Computed values

ScGaO3 (P6_3/mmc), under biaxial strain of -1% in the (0001) plane by PET-OMat-S (machine-learned potential) → strain-induced change in total energy 2.100 meV/atom, half-trace of the in-plane stress tensor (compression negative) -3.028 GPa
PBr3 (P6_3), under biaxial strain of +0.5% in the (0001) plane by r²SCAN+D3(BJ) → strain-induced change in total energy 0.015 meV/atom, half-trace of the in-plane stress tensor (compression negative) 0.043 GPa
hcp Fe (P63/mmc), -1.5% uniaxial strain along [11-20] by EAM (force field) → strain-induced change in total energy 0.882 meV/atom, uniaxial stress (tension positive) -1.761 GPa
Ca3Ag3PAs2 (P-6), under biaxial strain of -1.2% in the (0001) plane by MACE-MPA-0 (machine-learned potential) → strain-induced change in total energy 2.320 meV/atom, half-trace of the in-plane stress tensor (compression negative) -1.460 GPa
cubic LaAlO3 (Pm-3m), +1% biaxial strain in the (001) plane, other dimensions held by PET-OMat-S (machine-learned potential) → strain-induced change in total energy 2.989 meV/atom, half-trace of the in-plane stress tensor (compression negative) 4.238 GPa
ordered Ge0.5Si2.5N4 (I-4), under biaxial strain of +3% in the (110) plane, other dimensions fixed by PET-OMAD-S+D3(BJ) (machine-learned potential) → strain-induced change in total energy 31.33 meV/atom, half-trace of the in-plane stress tensor (compression negative) 16.12 GPa
TiSiO4 (P-6m2), [11-20] axis strained uniaxially by +1% by PET-OMat-S (machine-learned potential) → strain-induced change in total energy 0.511 meV/atom, uniaxial stress (tension positive) 0.782 GPa
YNbO4 (I-4m2), under biaxial strain of +1.2% in the (100) plane by DFT-PBEsol → strain-induced change in total energy 3.537 meV/atom, half-trace of the in-plane stress tensor (compression negative) 3.417 GPa
Pb3SSe2 (C2/m), +2.4% biaxial strain in the (001) plane by DFT-PBEsol (remark: doubtful: it relaxed to a cell whose proportions differ from the given one's by over 8%) → strain-induced change in total energy 7.479 meV/atom, half-trace of the in-plane stress tensor (compression negative) 1.750 GPa
LuCu6Al6 (Immm), under biaxial strain of -0.8% in the (001) plane by PET-OMat-S (machine-learned potential) → strain-induced change in total energy 1.355 meV/atom, half-trace of the in-plane stress tensor (compression negative) -1.913 GPa
In5AlAs6 (Cm), [100] axis strained uniaxially by -3% by DFT-PBE → strain-induced change in total energy 6.294 meV/atom, uniaxial stress (tension positive) -2.378 GPa
Mo5Ag (P2/m), [001] axis strained uniaxially by +1% by MACE-MPA-0 (machine-learned potential) → strain-induced change in total energy 0.927 meV/atom, uniaxial stress (tension positive) 1.863 GPa